Computed values

compound & symmetry & method & result \\
\hline
V5MoC4 & P4/m & r2SCAN meta-GGA & V/N 9.6 A^3/atom \\
Cu3PS4 & I-42m & HSE12 & theoretical minimum vertical band gap 2.720 eV \\